r²SCAN+rVV10 gives a free-standing (001) slab of polar orthorhombic (Pca21) Hf0.5Zr0.5O2 with 2 cation layers ([001] polar axis, layer-by-layer Hf/Zr ordering, O → 2 F exchange on both faces (2 per face per 26 Å²), faces assigned by as-cut polarity) (remark: not checked against measurements; the film left that phase as it relaxed, and what it became depends on the search) a cation layer 1–2 spacing change vs. bulk (layer 1 at the positive polar face) of 11.2 %.

r²SCAN+rVV10 predicts that a free-standing (-101) film of 8 cation layers cut from monoclinic (P21/c) HfO2 (at -3% biaxial strain, bare) (remark: this method missed its lab check) has a Δd_1,2/d_bulk (cation layers counted from the surface, average of both surfaces) of -7.0 %, a Δd_2,3/d_bulk (cation layers counted from the surface, average of both surfaces) of 1.0 %, a Δd_3,4/d_bulk (cation layers counted from the surface, average of both surfaces) of 1.1 % and a Δd_4,5/d_bulk (cation layers counted from the surface, average of both surfaces) of -0.6 %.